First-principles data

* GaSe2 in #2: G0W0 with spin-orbit coupling computed energy gap 1.8 eV
* LiBC (lithium borocarbide) in #127: HSE06 computed energy gap 0.0 eV
* O12ScY7 in #15: HSE06 computed energy gap 5.6 eV
* AcO4V in #141: DD-RSH-CAM with spin-orbit coupling computed energy gap 6.4 eV
* Ru3S5Se in #19: DD-r²SCANH with spin-orbit coupling computed energy gap 1.2 eV
* Cl4SZn5 in #88: r²SCAN computed energy gap 2.6 eV
* Ag4Mg3O8Te in #166: HSE06 computed energy gap 1.7 eV
* Ni3PtSi4 in #11: r²SCAN computed energy gap 0.0 eV
* Al16Cu16PbS16Te15 in #1: B3LYP computed energy gap 1.5 eV
* Sr5(PO4)3Cl (strontium chlorophosphate) in #176: HSE06 computed energy gap 6.9 eV
* Tl2Ge4O9 in P63/m: HSE06 computed energy gap 4.0 eV
* NaGeN in P63mc: HSE06 computed energy gap 2.6 eV